DFT results

| crystal | space group | method | atomic volume [Å3/atom] |
|---|---|---|---|
| Ga4PAs2Sb | Amm2, no. 38 | r²SCAN+D3(BJ)-ATM | 23.3 |